{"formula": "an antiparallel bilayer of GaSe-type AlSe on GaSe sliding from AbbA BaaB to AbbA CbbC stacking", "case": "sites lettered from the bottom, anions in capitals, strained to a common lattice", "xc": "HSE06-D3(BJ) on r²SCAN+rVV10 geometries", "remark": "not checked against measurements", "change in the electrostatic potential step (vacuum above minus below) [mV]": 15.4, "switchable 2D polarization (half the magnitude of the change in the vertical dipole per area) [pC/m]": 0.068}
{"formula": "solid Mo(C9H14N2)(CO)5 (C9H14N2 has SMILES C=CCN1[C-]=[N+](CC=C)CC1)", "case": "molecular crystal, SG P21/c, 4 f.u./primitive cell, hypothetical packing modeled on the W analog", "xc": "PBE0-D4//rev-vdW-DF2", "remark": "the same calculation in rev-vdW-DF2 missed its lab check on differences between like compounds; melting and decomposition are ignored; this method overstates metal-organics' vapor pressures, on average over tenfold", "log10 of the vapor pressure in Pa (25 °C)": -0.5, "log10 of the vapor pressure in Pa (50 °C)": 1.0, "log10 of the vapor pressure in Pa (100 °C)": 3.4, "log10 of the vapor pressure in Pa (150 °C)": 5.2, "sublimation temperature at a vapor pressure of 1 Torr [K]": 344}
{"formula": "reaction SiH3CH3* → SiH2CH3* + H* on Si-terminated C54-TiSi2(111) precovered with 3.9 (Cp) per nm²", "case": "surface cell area 1.82 nm²", "xc": "RPBE//rev-vdW-DF2", "remark": "the layer has a lower arrangement that the search missed; it binds differently on the clean surface; the clean surface's cell may differ in width; the clean surface's value is doubtful", "energy of the transition state less that on the clean surface, both relative to the gas [eV]": 1.68}
{"formula": "Si(100)-(2×1), with one F on each dimer atom", "case": "etch step F(g) → F (on the site's own Sn), with none of the surface's bonds parted (the first reaction of F• near the Sn-Si back bond of (*Si)2SnF2; once the site has reacted with 1 F2; Sn in place of the reacting Si atom), 1.18 nm² cell", "xc": "HSE06-D3(BJ)//r²SCAN+rVV10", "remark": "this method missed its lab check on barriers; a barrierless path may exist; another bond may react more easily; its electronic state is in doubt; semilocal DFT tends to lower or remove radicals' barriers; the etchant has already bound at the start; the saddle covers only part of the step; the saddle may be that of another motion", "reverse barrier [eV]": 0.17}
{"formula": "tetragonal strontium titanate", "sg": "I4/mcm", "case": "Ru atom occupying a Ti lattice site, charge -1, spin 1/2, about C4h symmetry, nucleus: O with 2 Ti at 1.93 to 1.99 Å and 2 Sr at 2.67 to 2.68 Å, 4.47 Å from the atom with the most spin, mean of 4 alike", "xc": "PBEsol on HSE06 geometries", "remark": "some of the distortion may be the host's own", "isotropic ¹⁷O hyperfine coupling a [MHz]": -0.35, "axial ¹⁷O hyperfine coupling b (A∥ = a + 2b) [MHz]": -0.94, "quadrupole coupling eQVzz/h of ¹⁷O [MHz]": -0.54, "net spin on the atom (in its Voronoi cell) [electrons]": 0.006}
{"formula": "sapphire (alumina)", "case": "Ta atom occupying an Al lattice site, total magnetic moment 1 μB for q = +1 and 2 μB for q = 0", "xc": "HISS", "remark": "such barriers missed their lab check, and real ones can be far lower", "classical capture barrier from the configuration-coordinate curves (electron capture at charge +1) [eV]": 0.91, "Marcus capture barrier (electron capture at charge +1) [eV]": 0.88}
{"formula": "wurtzite gallium nitride", "case": "B–As defect pair (B_Ga–As_N), charge +2, C1 symmetry, local vibrational mode: the highest of 8", "xc": "HSE06 at r²SCAN's lattice", "harmonic wavenumber [cm-1]": 950}
{"formula": "C2H5 adsorbed on Mo(110) precovered with 1.1 PhMe per nm²", "case": "surface cell area 1.75 nm²", "xc": "rev-vdW-DF2", "shortest bond from adsorbate C to surface Mo [Å]": 2.27, "shortest bond from adsorbate H to surface Mo [Å]": 2.08, "longest C-H bond length within the adsorbate [Å]": 1.16, "C-C bond length within the adsorbate [Å]": 1.52}
{"formula": "amorphous indium gallium zinc oxide with an atomic ratio of In:Ga:Zn = 1:2:1", "case": "Zn atom (bonded to 4 O at 1.91 to 2.07 Å), quenched, defect-free, sample ID 8", "xc": "DFT (r2SCAN)", "remark": "such values missed their lab check; a learned potential made the glass", "quadrupole coupling C_Q of ⁶⁷Zn [MHz]": 24.7, "field-gradient asymmetry η": 0.49}
{"formula": "Mg-Zr co-doped h-BN-like AlN (16.7% Mg, 16.7% Zr of cation sites), constrained to be planar", "case": "film constrained in plane to the (0001) net of the wurtzite phase, equibiaxial strain -3%, alloy modeled by one Al32Mg8Zr8N48 SQS", "xc": "DFT (r2SCAN)", "remark": "not checked against measurements", "lattice constant a [Å]": 3.149, "lattice constant c [Å]": 4.797}
{"formula": "the reaction SiCl2F* → SiCl2* + F* on Si-terminated ZrSi2(021) (axes c < a < b)", "xc": "optB88-vdW//rev-vdW-DF2", "remark": "the same calculation in rev-vdW-DF2 missed its lab check", "activation barrier from the adsorbed reactant [eV]": 0.93}
{"formula": "amorphous indium gallium zinc oxide with an atomic ratio of In:Ga:Zn = 1:1:2", "case": "O atom (bonded to 2 Ga and 1 Zn at 1.83 to 1.94 Å), quenched, defect-free, sample ID 8", "xc": "DFT (r2SCAN)", "remark": "such values missed their lab check; a learned potential made the glass", "quadrupole coupling C_Q of ¹⁷O [MHz]": 5.74, "field-gradient asymmetry η": 0.54}
{"formula": "TiN(111) with a full layer of O on the sites of the next N layer and H on one O in three", "case": "band of the symmetric Ti-O stretch of OH bonded to three Ti (mixed with the symmetric Ti-O stretch of O bonded to three Ti; the lower in wavenumber of 2 such; one mode per cell), cell area 0.9 nm²", "xc": "rev-vdW-DF2", "remark": "an idealized termination", "mean length of the stretching bonds [Å]": 2.133}
{"formula": "a-Ga-Zn-O (cation ratio Ga:Zn = 1:1)", "case": "Zn atom (bonded to 4 O; 3.48 Å from the defect) at interstitial H (charge +1; as a hydroxyl; nearest metals Ga at 2.4 Å, Zn at 2.7 Å, Ga at 2.8 Å, Zn at 2.8 Å and Ga at 3.4 Å)", "xc": "LAK on r²SCAN geometries", "remark": "such values missed their lab check; a learned potential made the glass", "quadrupole coupling C_Q of ⁶⁷Zn [MHz]": -11.5}
{"formula": "one Sc atom on free-standing monolayer 1H-MoSe2 with two neighbouring empty Se columns", "xc": "rev-vdW-DF2 on r²SCAN+rVV10 geometries", "remark": "the same calculation in r2SCAN+rVV10 missed its lab check", "binding energy (at its deepest site, against the free atom, positive if bound) [eV]": 5.58, "energy relative to the free atom (at the transition state for passing through) [eV]": -4.18, "energy relative to an adatom on the pristine sheet (at its deepest site) [eV]": -3.70, "energy relative to an adatom on the pristine sheet (at the transition state for passing through) [eV]": -2.29}
{"formula": "single W adatom on 4% biaxially tensile-strained freestanding monolayer 2H-WSe2", "xc": "rev-vdW-DF2", "remark": "the adatom has sunk in, nearly as a split interstitial; the same atoms are lower as another defect; not checked against measurements", "binding energy of the free neutral atom to the sheet (positive if bound) [eV]": 3.60}
{"formula": "a regular Si-Si bond with added F near the interface of SiO2 on Si(001) (model 2)", "case": "1.9 Å into the Si from interface 1", "xc": "HISS", "remark": "one site in one model; shallow levels aren't counted; the passivant doesn't stay bonded at the defect; the defect moves or rebonds away from this site; its rebonding leaves an atom further out short of a bond", "stable charge with the Fermi level at the VBM of Si [e]": 1, "stable charge with the Fermi level at the CBM of Si [e]": -1}
{"formula": "S-doped SiGe (F-43m, 6.25% of Ge sites substituted, 1.5×10²¹ cm⁻³)", "case": "ordered alloy, periodically repeated neutral dopants, lattice constants fixed at the undoped r2SCAN values, no SOC", "xc": "HSE06 on r²SCAN geometries", "remark": "not checked against measurements; its carriers are neither clearly free nor bound", "energy of the conduction valley at L relative to the band edge (undoped host) [eV]": 0.426}
{"formula": "gaseous P(NH2)(NHtBu)2", "case": "name: aminobis(tert-butylamino)phosphine", "xc": "G0W0@ωB97X-D3(BJ)//ωB97X-D3(BJ)", "binding energy of occupied level 1 (counted from the highest, with levels of like energy grouped) [eV]": 8.1, "binding energy of occupied level 2 (counted from the highest, with levels of like energy grouped) [eV]": 8.6, "binding energy of occupied level 3 (counted from the highest, with levels of like energy grouped) [eV]": 9.4, "binding energy of occupied level 4 (counted from the highest, with levels of like energy grouped) [eV]": 11.1, "binding energy of occupied level 5 (counted from the highest, with levels of like energy grouped) [eV]": 11.6, "binding energy of occupied level 6 (counted from the highest, with levels of like energy grouped) [eV]": 12.0}
{"formula": "a-In-Zn-O (cation ratio In:Zn = 1:1)", "case": "O atom (bonded to 2 In and 2 Zn; 3.52 Å from the defect) at interstitial H (charge -1; as H on metal; nearest metals Zn at 1.7 Å, In at 1.9 Å, Zn at 2.9 Å, Zn at 3.3 Å and Zn at 3.4 Å)", "xc": "LAK on r²SCAN geometries", "remark": "such values missed their lab check; a learned potential made the glass; usually not the lowest form at this charge; includes a lasting rearrangement of the glass", "quadrupole coupling C_Q of ¹⁷O [MHz]": -3.26}
{"formula": "OH on Ir(211) at an initial Cp coverage of 1.6 nm⁻²", "case": "surface cell area 1.82 nm²", "xc": "rev-vdW-DF2", "net Bader charge on the adsorbate [e]": -0.43, "work function change on adsorption [eV]": -0.02, "highest harmonic wavenumber of the adsorbate [cm-1]": 3578}
{"formula": "reaction Rh(cyclo[CH2CHCHCHCHCH])(MeCp)* → Rh(MeCp)* + cyclo[CH2CHCHCHCHCH]* on Rh(100)", "xc": "harmonic transition-state theory on optB88-vdW//rev-vdW-DF2", "remark": "the same calculation in rev-vdW-DF2 missed its lab check on barriers; a ligand is bound by another atom than usual; an adsorbate's ring lies on the surface, and has nearly left its metal; the barrier may be too low, as DFT didn't follow the whole path", "log10 of the backward rate constant in s⁻¹ (300 °C, per site at unit coverages)": 5.5}
{"formula": "ordered Hf0.5Zr0.5O2", "sg": "Pc", "case": "vacancy–W defect pair (V_Zr–W_Hf), polar orthorhombic phase, Hf and Zr in alternate (001) planes, charge -3, spin 1/2, about C1 symmetry, nucleus: Hf with 7 O at 1.98 to 2.36 Å, 3.74 Å from the atom with the most spin", "xc": "DD-PBE0 on HSE06 geometries", "remark": "hardly checked against measurements for such a metal; the isotropic part lacks core polarization", "isotropic ¹⁷⁷Hf hyperfine coupling a [MHz]": 3.57, "axial ¹⁷⁷Hf hyperfine coupling b (A∥ = a + 2b) [MHz]": 0.48}
{"formula": "α-cristobalite SiO2(101) with 4.9 Si-CH3 per nm²", "case": "etch step (*O)3Si(CH3) + HF(g) + HF(g) → (*O)2SiF(CH3) + *OH + HF(g) (HF breaking the Si-O back bond, with a second HF as the proton's relay), 1.63 nm² cell", "xc": "r²SCAN+rVV10", "remark": "the saddle covers only a later part of the step", "change in the cell's outward dipole (at the transition state, from the surface before the step) [e Å]": -0.16}
{"formula": "HfO2", "sg": "Pca21", "case": "C on O's site next to Ta on Hf's site, charge 0, spin 1/2, on the O site with 3 Hf at a mean 2.10 Å, about C1 symmetry, nucleus: Ta with 1 C at 1.96 Å and 6 O at 2.04 to 2.25 Å, part of the defect, 1.96 Å from the atom with the most spin", "xc": "PBEsol on HSE06 geometries", "remark": "transition-metal guests' couplings missed their lab check; this charge is never the stable one; the electron may be partly the host's own; the orbital term is left out, and may be large; the isotropic part lacks core polarization", "axial ¹⁸¹Ta hyperfine coupling b (A∥ = a + 2b) [MHz]": -13.6}
{"formula": "wurtzite aluminum nitride", "case": "Zn atom occupying an Al lattice site, charge 0, spin 1/2, about C3v symmetry, nucleus: N with 3 Al at 1.85 to 1.89 Å and 1 Zn at 1.97 Å, 3.3 Å from the atom with the most spin, mean of 3 alike", "xc": "r²SCAN on HSE06 geometries", "remark": "in a test radical the isotropic part was over 25% off the all-electron value", "isotropic ¹⁴N hyperfine coupling a [MHz]": 3.08, "axial ¹⁴N hyperfine coupling b (A∥ = a + 2b) [MHz]": 3.11}
{"formula": "*CHCCHC → *CCHCC + *H on the Al/Ru-terminated RuAl(110) facet", "xc": "rev-vdW-DF2", "remark": "this method missed its lab check", "activation barrier from the adsorbed reactant [eV]": 0.74}
{"formula": "a-Ga-Zn-O (cation ratio Ga:Zn = 2:1)", "case": "O atom (bonded to 3 Ga; 3.69 Å from the defect) at interstitial H (charge +1; as a hydroxyl; nearest metals Zn at 2.3 Å, Ga at 2.4 Å, Zn at 2.8 Å, Ga at 3.0 Å and Ga at 3.1 Å)", "xc": "DFT (r2SCAN)", "remark": "such values missed their lab check; a learned potential made the glass", "quadrupole coupling C_Q of ¹⁷O [MHz]": 5.91, "field-gradient asymmetry η": 0.38}
{"formula": "CH3CH2O* on hfac-precovered Ru(0001) (1.3 hfac/nm²)", "case": "1.59 nm² cell, hfac: hexafluoroacetylacetonate", "xc": "rev-vdW-DF2", "shortest bond from adsorbate O to surface Ru [Å]": 2.14, "C-H bond length within the adsorbate [Å]": 1.10, "C-C bond length within the adsorbate [Å]": 1.51, "C-O bond length within the adsorbate [Å]": 1.45}
{"formula": "pristine Ta(110)", "case": "ordered monolayer of the carboxylic acid C12H22O2 (R-COOH → RCOO* + ½ H2, R = undec-10-enyl)", "xc": "rev-vdW-DF2", "remark": "not checked against measurements; a small difference, which magnifies errors; at one density or more, a carboxylate has bent over, and binds through its carbon too", "reaction energy per added molecule (on going from 3.72 to 4.35 per nm², negative if favourable) [eV]": -3.0, "reaction energy per added molecule (on going from 4.35 to 5.21 per nm², negative if favourable) [eV]": -2.9}
{"formula": "a-Mo36Si54O10", "case": "melted and then quenched", "xc": "r²SCAN on PBEsol geometries", "remark": "its elements have begun to separate, so it may depend on the cell's size; a learned potential made the glass", "density of states at the Fermi level [states/(eV atom)]": 0.40}
{"formula": "a single Hf adatom on Cu(110)", "xc": "transition-state theory on RPBE with r²SCAN+rVV10's prefactor", "remark": "the same calculation in r2SCAN+rVV10 missed its lab check on barriers; the adatom is metastable, as it's lower once it enters or rearranges the surface; the adatom is partly embedded, or the surface buckles under it", "rate per path of hopping in the second easiest direction (25 °C) [s⁻¹]": 2.8e-22, "rate per path of hopping in the second easiest direction (100 °C) [s⁻¹]": 1.8e-15, "rate per path of hopping in the second easiest direction (250 °C) [s⁻¹]": 1.1e-07, "rate per path of hopping in the second easiest direction (400 °C) [s⁻¹]": 0.0023}